At the r2SCAN+SOC level, a neutral Sb vacancy in YNi4Sb2 in P42/mnm (28-atom cell, from the pure elements) (remark: doubtful: it includes the strain energy of another functional's geometry) shows a formation energy E_f of 2.16 eV.
At the MS-B86bl level, V_B^{×} (site 3 of 5) in B6CLi in Amm2 (relative to the pure elements, supercell of 64 atoms) (remark: doubtful: it includes the strain energy of another functional's geometry) shows a formation energy E_f of 5.17 eV.
At the r2SCAN+SOC level, V_Rh^{×} (11-fold site) in Ga4Rh3 in R-3m (28-atom supercell, Rh-rich conditions) shows a formation energy E_f of 1.43 eV.
According to SCAN, a neutral Li interstitial in Ba2SnTe3 in P-3m1 (24-atom cell, from the pure elements) (remark: doubtful: it includes the strain energy of another functional's geometry) has a formation energy E_f of -0.12 eV.
According to DFT (LDA), V_Hg^{×} in HgMnSe2 in P63/mmc (relative to the pure elements, supercell of 32 atoms) (remark: doubtful: it includes the strain energy of another functional's geometry) has a formation energy E_f of 0.17 eV.
According to DFT (r2SCAN), Ti_Nb^{×} (next to 8 Nb) in Nb3Ti in Fm-3m (32-atom supercell, Ti-rich conditions) has a formation energy E_f of 0.21 eV.
At the DFT (LDA) level, V_Zn^{×} (site 1 of 2) in Cd3SeTe4Zn2 in R3m (relative to the pure elements, supercell of 40 atoms) (remark: doubtful: it includes the strain energy of another functional's geometry) shows a formation energy E_f of 2.28 eV.
According to hybrid DFT (HSE06), Zr_Ti^{×} in N4TiZr3 in P-1 (relative to the pure elements, supercell of 32 atoms) (remark: doubtful: it includes the strain energy of another functional's geometry) has a formation energy E_f of -0.39 eV.
At the DFT (r2SCAN) level, a neutral N interstitial in EuAgP in P63/mmc (24-atom cell, from the pure elements) shows a formation energy E_f of 0.23 eV.
According to r2SCAN+D3(BJ), a neutral Bi-on-Ti antisite in Hf3TiBi4 in Pmmn (32-atom cell, from the pure elements) has a formation energy E_f of 1.66 eV.
At the hybrid DFT (HSE06) level, V_Ba^{×} (11-fold site) in Ba2S4Si in Ama2 (relative to the pure elements, supercell of 28 atoms) shows a formation energy E_f of 7.66 eV.
At the r2SCAN+SOC level, V_N^{×} (site 6 of 6) in N6NbTiZr4 in P3m1 (relative to the pure elements, supercell of 48 atoms) (remark: doubtful: it includes the strain energy of another functional's geometry) shows a formation energy E_f of 3.45 eV.